NiPd<sub>2</sub>Co<sub>5</sub> (R3m) was studied in DFT (PBEsol), where its computed band gap equals 0.0 eV.
Se<sub>2</sub>F (C2/m) was studied in DFT-LDA, where its Poisson's ratio (Hill average) equals 0.278.
HgPbSeTe (P4mm) was studied in DFT-LDA (remark: doubtful), where its density of states within about 0.2 eV of the Fermi level equals 0.486 states/eV per atom.
Within MACE-MPA-0 (machine-learned potential), Mn2Pd3Ni (C2/m) is found to have a lowest optical phonon at the zone centre (negative if imaginary) of 97.51 cm⁻¹.
Within rev-vdW-DF2, CO2 (P42/mnm) is found to have a computed smallest direct gap of 6.976 eV.
Cs<sub>6</sub>TeSO<sub>8</sub>F<sub>2</sub> (F-43m) ((111) plane strained biaxially by +3%, remaining dimensions unchanged) was studied in DFT (PBEsol) (remark: doubtful), where its hole mass (harmonic mean over directions) equals 4.253 m_e.
Within rev-vdW-DF2, SbInPAs (R3m) (remark: doubtful: the cells may differ in a second way, such as a distortion that only some of them made, so their differences needn't come from the stated change) is found to have a formation energy of 0.1 eV/atom.
Al<sub>3</sub>InAs<sub>3</sub>P (Amm2) was studied in HSE06 hybrid DFT, where its onset of strong absorption (10 per μm) equals 3.208 eV, its reflectance at 589 nm equals 26.50 %, its refractive index at 589 nm equals 3.122, its extinction coefficient at 589 nm equals 0.014, its refractive index at 193 nm equals 1.935 and its extinction coefficient at 193 nm equals 2.827.